{"formula": "Sn2Cd2SeTe3", "sg": "Pm", "xc": "SevenNet-0 (machine-learned potential)", "formation energy [eV per atom]": -0.36}
{"formula": "BaSr2CaTa2O9", "sg": "P-3m1", "xc": "DFT-r2SCAN", "density [g/cm³]": 6.677, "mean distance to the nearest neighbour [Å]": 2.168, "lattice constant a [Å]": 5.865, "lattice constant c [Å]": 7.167, "mean distance from Ba to its 12 nearest neighbours [Å]": 2.921, "mean distance from Sr to its 12 nearest neighbours [Å]": 2.939}